First-principles data

Compound & Space group & System & Method & Remark & Result & expt. \\
\hline
Pt2NiPdGe4 & Pm & 2 + 2 superlattice & LDA & doubtful: differences from other cells or methods may come from unequal k-meshes, smearings or other settings & DOS within ~0.4 eV of E$_{F}$ 0.291 states/eV per atom & - \\
Al$_{4}$HfSb$_{4}$ScV$_{2}$ & #21 & 1:1 superlattice & GGA-PBE & - & calculated energy band gap 0.00 eV & - \\
GaAlN2 & I-42d & - & GGA-PBE & - & cell volume per atom 11.2 Å³ per atom & - \\
In$_{2}$S$_{3}$ & - & 2D sheet, two stacked monolayers, same orientation, sulfur above deeper-lying sulfur & PBE+D3(BJ) & - & calculated energy band gap 0.84 eV & - \\
InTe & - & 2D sheet & HSE & - & calculated minimum direct band gap 2.351 eV & - \\
VPO3 & - & sheet, two layers, parallel, O over a deeper O & r2SCAN+rVV10 & doubtful: the cells may be in different spin or electronic states, so their differences needn't come from the stated change & magnetization M 0.60 μB per atom & - \\
F$_{2}$NbO$_{4}$Ta & #47 & 3:3 superlattice & GGA-PBEsol & doubtful & hole eff. mass (directional harmonic avg.) 1.732 mₑ & - \\
GeMg$_{2}$O$_{6}$Sn & #8 & 1:1 superlattice & rigid-ion Morse (force field) & - & cell volume per atom 11.9 Å³ per atom & - \\
Li2NbBiO6 & R-3 & 1 + 1 superlattice & SevenNet-0 (machine-learned potential) & - & Voigt–Reuss–Hill shear modulus 57.96 GPa; VRH Young's modulus 144.0 GPa; maximum phonon frequency at Γ (simulation cell) 694.8 1/cm; Hill-averaged Poisson ratio 0.242; v$_{L}$ (polycrystal) 5.413 km s⁻¹; v$_{t}$ (polycrystal) 3.156 km s⁻¹ & - \\
cubic perovskite AlLaO$_{3}$ & - & - & r²SCAN & - & lattice parameter a 3.787 Å; calculated density 6.539 g cm⁻³; average distance from each atom to its closest neighbor 2.050 Å; mean bond length at the La site for 12-fold coordination 2.678 Å & a = 3.79 Å (E2_1 (perovskite type)); AlLaO3 (rhombohedral perovskite, R-3c): density = 6.51 g/cm³ \\
C$_{2}$SiW & #122 & - & r2SCAN+SOC & - & DOS within ~0.4 eV of E$_{F}$ 0.533 states/eV per atom & - \\
GeHgSe$_{2}$ & - & 2D sheet, 2L, θ = 180°, Se atop Hg & GGA-PBEsol & - & DOS within ~0.2 eV of E$_{F}$ 0.173 states/eV per atom & - \\